[PBEsol on HSE06 geometries] 2H-AlN, Ti on the Al site neighboring Li on the Al site, charge -2, spin 1/2, about Cs symmetry, nucleus: N with 3 Al at 1.86 to 1.87 Å and 1 Ti at 2.16 Å, 2.16 Å from the atom with the most spin: isotropic hyperfine parameter A_iso of ¹⁴N = -3.36 MHz, axial part b of the ¹⁴N hyperfine interaction (A∥ = a_iso + 2b) = 1.04 MHz, ¹⁴N nuclear quadrupole coupling constant = 0.15 MHz, site spin magnetisation (Voronoi-cell integration) = 0.033 electrons